Simulation summary

Compound; Case; Functional; Result
reactant complex of the gas-phase addition Nb((CH3)3CN)(N(CH3)2)3 + SiH2Cl2 → Nb(SiH2ClNC(CH3)3)(N(CH3)2)3Cl; multiplicity = 1; ωB97X-D3(BJ); "r_Si–Cl (bond cleaved in the reaction) 2.17 Å; Mayer bond order of the Si–Cl bond broken in the reaction 0.81; Nb–Cl distance (bond formed in the reaction) 2.69 Å; Nb–Cl Mayer BO (bond made in the reaction) 0.44; Si–N distance (bond formed in the reaction) 3.60 Å; Si–N Mayer BO (bond made in the reaction) 0.00"
vapor-phase ligand metathesis of CrO₂Cl₂ with SiH(CH₃)₃ giving CrH(O)₂Cl and SiCl(CH₃)₃; -; ωB97X-D3(BJ); "r_Si–Cl (new bond in product 2) 2.08 Å; MBO of the newly formed Si–Cl bond in product 2 1.09; partial atomic charge of silicon in the second product (Hirshfeld method) 0.39 e"
activated complex of the gas-phase ligand exchange Ti(CH₃)Cl₃ + SiH₃N(CH₃)₂ → Ti(N(CH₃)₂)(CH₃)Cl₂ + SiH₃Cl; singlet-state reaction; ωB97X-D3(BJ); "length of the forming Si–Cl bond 2.15 Å; Mayer bond order of the incipient Si···Cl bond 0.85"
transition state of the gas-phase ligand exchange NiCl2 + Si(CH3)3(N(CH3)2) → Ni(N(CH3)2)Cl + SiCl(CH3)3; along the triplet reaction path; ωB97X-D3(BJ); "length of the forming Si–Cl bond 2.25 Å; Mayer bond order of the incipient Si···Cl bond 0.73"
transition structure for formation of RhI(PF₃)₂ and SiH₂ClI via gas-phase ligand exchange of RhCl(PF₃)₂ with SiH₂I₂; singlet-state reaction; ωB97X-D3(BJ); "length of the forming Si–Cl bond 2.28 Å; Mayer bond order of the incipient Si···Cl bond 0.71"
the product complex of the gas-phase ligand exchange RhH2Cl + SiH4 → RhH3 + SiH3Cl; singlet; ωB97X-D3(BJ); "Si–Cl distance (bond formed in the reaction) 2.05 Å; Si–Cl Mayer BO (bond made in the reaction) 1.17"
activated complex of the gas-phase ligand exchange VCl₄ + SiH₃N(CH₃)₂ → V(N(CH₃)₂)Cl₃ + SiH₃Cl; via the spin-doublet route; ωB97X-D3(BJ); "length of the forming Si–Cl bond 2.30 Å; Mayer bond order of the incipient Si···Cl bond 0.65"
first transition state in the aqueous cleavage of the Si-Cl bond of Si(SiH3)3-Cl (a cluster model of silicon after a halogen's etch) by HF2⁻; "2 further explicit waters, etchant at 1 mol/L, associative path; at this point: Si-F forms"; B3LYP-D4/C-PCM; "distance between the central Si and the leaving Cl 2.270 Å; magnitude of the unstable-mode frequency 52 cm^-1; length of the forming Si–F bond 2.168 Å; bond angle between the attacking and departing groups 179 degrees"
the reactant complex of the gas-phase oxidative addition Ir(EtCp)(CO) + SiH2Cl2 → Ir(SiH2Cl)(EtCp)Cl(CO); triplet; ωB97X-D3(BJ); "r_Si–Cl (bond cleaved in the reaction) 2.24 Å; Mayer bond order of the Si–Cl bond broken in the reaction 0.80; Ir–Si distance (bond formed in the reaction) 2.37 Å; Ir–Si Mayer BO (bond made in the reaction) 0.69; Ir–Cl distance (bond formed in the reaction) 2.86 Å; Ir–Cl Mayer BO (bond made in the reaction) 0.25"